Simulation summary

Rh, (110) film, about 8 Å thick, with Ni for the outermost Rh by rev-vdW-DF2 => density of states N(E) averaged over approximately EF ± 0.2 eV 1.732 states/eV per atom, spin polarisation of the electronic states near the Fermi level -7.71 %, largest on-site spin moment 0.640 μB
AlCu (110) surface (P4/mmm), t_film = 6.2 Å by PET-OMat-S (machine-learned potential) => specific surface energy 1.20 J m-2
ordered Mg0.75Zn0.25S (110) surface (P4/mmm), t_film = 10.2 Å by DFT-LDA => electron affinity (EA) 4.06 eV
SrGe2 (11-20) surface (P-3m1), t_film = 4.1 Å by RPBE+D3 => ionisation energy 3.47 eV
Cd2SnO4 (Pbam), (010) surface, 10.0 Å film by DFT-LDA => ionisation energy 6.17 eV
tetragonal InLiO2 (001) surface, t_film = 7.0 Å by DFT (PBEsol) => specific surface energy 0.90 J m-2
NaS (P31m), neutral Na self-interstitial (Na(i)), sulfur-rich, 36 atoms/cell by DFT (PBEsol) (remark: doubtful: it includes the strain energy of another functional's geometry) => E_f 1.55 eV
SnGeSi (C2/m) by PET-OMAD-S (machine-learned potential) => mean atomic volume 25.3 Å3/atom
LaYO3 (P3m1), Ca substituting for Y, 25% Ca by r2SCAN meta-GGA (remark: doubtful) => total spin moment ms of the cell 0.002 μB, largest on-site spin moment 0.001 μB
alpha-quartz-type CO2 by GLLB-SC => calculated Eg^dir 10.25 eV
PtIrSi2 (010) surface (Pmc21), t_film = 18.2 Å by DFT-LDA (remark: doubtful: it includes the strain energy of another functional's geometry) => specific surface energy 2.64 J m-2
Zn3Pt3Ge2 (Pm), substitutional Al on the Zn site (Al(Zn)) (next to 5 Pt and 1 Zn), 1/12 substitution by DFT (PBE) (remark: doubtful: it includes the strain energy of another functional's geometry) => energy of substitution -0.90 eV